Within r2SCAN, Li$_3$AuS$_2$ (P4$_2$/mcm, #132) is found to have a net spin moment of 0.00 μB/atom.

Within r2SCAN+U+rVV10, AlCrCl6 (R3) (remark: the magnetic order is undecided) is found to have a net spin moment of 0.38 μB/atom.